DFT results

## reaction of Ir(CH2CHCH2)(CO)3 with CH3OH to form Ir(CH3O)(CO)3 and CH3CHCH2 in the gas phase
ωB97X-D3(BJ) results
first reactant's reacting Ir–C bond length: 2.13 Å
Mayer bond order in reactant 1 of the Ir–C bond involved in the reaction: 1.79
q_Hirshfeld(Ir) in the first reactant: 0.07 e
r(H-O) for the reacting bond of reactant 2: 0.96 Å
Mayer's bond order for the reacting hydrogen-oxygen bond in the second-listed reactant: 0.98

## 4H-silicon carbide in P63mc, no. 186, vacancy–F complex (v_{Si}–F_{i}), 4H polytype, charge -1, spin 1, on the hexagonal site of Si, about Cs symmetry, nucleus: Si with 4 C at 1.82 to 1.90 Å, 1.82 Å from the atom with the most spin
DD-PBE0 on HSE06 geometries results
remark: the isotropic part lacks core polarization
Si-29 contact hyperfine constant: 10.8 MHz
A_dip(²⁹Si) (A∥ = A_iso + 2A_dip): 0.25 MHz

## monoclinic gallium oxide, vacancy–H complex (v_{O}–H_{i}), 3-fold Ga-coordinated O site, mean distance 1.91 Å, total magnetic moment 1 μB for q = +2 and 0 μB for q = +1, metastable configuration for q = +2
HISS results
remark: one charge is never the lowest (negative U); the pair isn't bound at some charges; such values missed their lab check
photon energy of vertical emission on electron capture at charge +2, if radiative: 3.34 eV

## gaseous As(OEt), name: ethoxoarsenic
binary-encounter-Bethe (BEB) theory on Hartree-Fock orbitals with an ωB97M-V threshold results
remark: not checked against measurements
σ_ion (total, electron impact, 10 eV): 0.331 Å²
σ_ion (total, electron impact, 12 eV): 0.800 Å²
σ_ion (total, electron impact, 15 eV): 1.80 Å²
σ_ion (total, electron impact, 20 eV): 3.99 Å²
σ_ion (total, electron impact, 30 eV): 7.25 Å²
σ_ion (total, electron impact, 50 eV): 9.91 Å²

## zircon (ZrSiO4), Si vacancy defect, charge -1, spin 1/2, about C1 symmetry, nucleus: Si with 4 O at 1.62 to 1.63 Å, 2.94 Å from the atom with the most spin
PBEsol on HSE06 geometries results
remark: the state is in doubt
integrated spin magnetization in the atom's Voronoi volume: 0.000 electrons

## electron-induced dipolar dissociation of gaseous CF3CH2CH3 into H⁻ and CF3CH2CH2⁺, parent molecule: 1,1,1-trifluoropropane
B2GP-PLYP-D3(BJ)//ωB97X-D3(BJ) results
remark: not checked against measurements
thermochemical reaction threshold ΔE(0 K): 12.55 eV

## clean Rh(111), N atom (bonded to 2 H, and to 2 Rh of the surface) of intact adsorbed NH2, surface coverage 1.01 nm⁻²
r2SCAN ΔSCF on r2SCAN+rVV10 geometries results
N 1s core-level binding energy relative to EF (calibrated against one experimental peak): 398.06 eV

## rutile TiO2 with 2 N for O and 1 O vacancy in 8 formula units, lowest arrangement found, stress-free, space group Imm2, the ideal rutile cell's axes a ≤ b
LDA results
remark: the same calculation in PBEsol on the r2SCAN+rVV10 structure missed its lab check
clamped-ion permittivity ε∞,a: 7.04
high-frequency dielectric constant along b: 7.04
optical permittivity ε∞ along c: 8.52

## amorphous Si3N4, surface groups: 4.3 NH2/nm² + 4.3 NH/nm², reaction ZrCp(NMe2)3 → ZrC11H23N3* (in which the surface's N-Si bond parts; ZrCp(NMe2)3 = (cyclopentadienyl)tris(dimethylamido)zirconium), surface cell area 1.16 nm², p = 10 Pa
transition-state theory on ωB97M-V//r2SCAN+rVV10 results
remark: r2SCAN+rVV10 missed its lab check on sticking probabilities; its edge-sharing tetrahedra may be unusually reactive; one patch of a glass that a learned potential made; other bonds change too; the slab has a lower form; with estimated vibrations
log10 of the net rate per site in s⁻¹ at 150 °C, ignoring competing reactions: -9.5
log10 of the net rate per site in s⁻¹ at 250 °C, ignoring competing reactions: -8.5
log10 of the net rate per site in s⁻¹ at 350 °C, ignoring competing reactions: -7.8
log10 of the net rate per site in s⁻¹ at 450 °C, ignoring competing reactions: -7.3

## cobalt (Co) in Fm-3m, no. 225, F bound to a monovacancy, 1 bar F2 atmosphere, ferromagnetic host with equilibrium vacancy content, ignoring any compound formation
PBEsol on rescaled RPBE geometries results
remark: not checked against measurements
common logarithm of the equilibrium F-to-host atom ratio in solid solution at 100 °C: -14.4
common logarithm of the equilibrium F-to-host atom ratio in solid solution at 400 °C: -9.1
common logarithm of the equilibrium F-to-host atom ratio in solid solution at 800 °C: -6.6

## a-In–Ga–Zn–O with cation ratio In:Ga:Zn = 2:1:2, In atom (with a share of the trapped electrons; neighbours O at 2.14, 2.18, 2.33 and 2.60 Å; nearest metal In at 2.81 Å; 4.12 Å from the defect) at interstitial H (charge -1; as a hydroxyl; nearest metals Zn at 2.3 Å, Zn at 2.4 Å, In at 2.5 Å, In at 2.7 Å and In at 3.3 Å)
r2SCAN ΔSCF results
remark: not checked against measurements; a learned potential made the glass; metals trap two of the electrons, and in HSE06 such forms are almost never as stable as charge +1; includes a lasting rearrangement of the glass; without the cell's charged background, about 0.2 eV higher per unit of positive charge
In 3d chemical shift in binding energy, referenced to the average of all In sites in the defect-free film: -0.18 eV

## bare AlN(10-10), surface Al atom (bonded to 3 N, and to N of the adsorbate; level with the adsorbate-free surface's top heavy atom; one of 2 alike) beside reacted SiH(NMe2)3 (split into C4H13N2Si (on Al and N) and C2H6N (on Al)), coverage 1.08 per nm²
r2SCAN ΔSCF on r2SCAN+rVV10 geometries results
remark: its lab check passed, but had no case like this; other products may be lower
ΔEB(Al 2p3/2) relative to the substrate line: 0.11 eV
initial-state term of ΔEB(Al 2p3/2) relative to the substrate line: 0.00 eV
relaxation contribution to the Al 2p3/2 chemical shift with respect to the substrate peak: 0.11 eV